Computed values

Formula & Symmetry & Theory & Volume [Å³/atom] \\
\hline
In$_3$Al$_4$P$_4$As$_3$ & R3m & GGA-PBEsol & 23.5 \\